Computed values

DFT-r2SCAN predicts that RhAsP in P21/c has a hull distance of 0.0 meV atom⁻¹, an atomization energy per atom of 4.57 eV/atom and a ρ_calc of 7.09 g/cm^3.
HSE06 with spin–orbit coupling predicts that Bi3AsTe3 in P21/m has a relaxation-time-normalized conductivity at 300 K (undoped, third-highest principal value) of 2.6 ×10¹⁸ per Ω m s, a relaxation-time-normalized conductivity at 600 K (undoped, third-highest principal value) of 8.5 ×10¹⁸ per Ω m s and a relaxation-time-normalized conductivity at 900 K (undoped, third-highest principal value) of 16 ×10¹⁸ per Ω m s.
r²SCAN+rVV10 predicts that SrIn2Se2S2 in Cccm has a Sr root mean square displacement (1D RMSD) at 0 K of 0.047 Å, an In root mean square displacement (1D RMSD) at 0 K of 0.042 Å, a Se root mean square displacement (1D RMSD) at 0 K of 0.045 Å and a S root mean square displacement (1D RMSD) at 0 K of 0.055 Å.
DFT-HSE06 gives SiAsS in P-1 an optical permittivity ε_opt of 6.46, a refraction index of 2.54, a birefringence of 0.580, a reflectance R (hν < E_g) of 0.189 and an electronic polarizability α_e of 10.7 Å³ per formula unit.
DFT-r2SCAN gives holmium thiophosphate in I41/acd (remark: without LO-TO splitting) a maximum zone-center phonon frequency (no LO-TO splitting) of 604 cm⁻¹.
r²SCAN with spin–orbit coupling gives holes in Ba2Nb2O7 in Cmc21 a maximum power factor per unit relaxation time (PF/τ) at 300 K of 15 ×10¹⁰ W/(m K² s), a maximum power factor per unit relaxation time (PF/τ) at 600 K of 21 ×10¹⁰ W/(m K² s) and a maximum power factor per unit relaxation time (PF/τ) at 900 K of 24 ×10¹⁰ W/(m K² s).
r²SCAN+rVV10 and r²SCAN gives Cu2MgSnTe4 in I-42m a Fröhlich coupling constant α for holes of 0.192, a hole polaron binding energy of 4.7 meV, a hole effective mass including the polaron correction of 0.63 m_e and an average energy of the polar longitudinal-optic modes of 24 meV.
DFT-r2SCAN gives Pr3WO6Cl3 in P63/m a Pr root mean square displacement (1D RMSD) at 0 K of 0.033 Å, a W root mean square displacement (1D RMSD) at 0 K of 0.026 Å, an O root mean square displacement (1D RMSD) at 0 K of 0.054 Å and a Cl root mean square displacement (1D RMSD) at 0 K of 0.053 Å.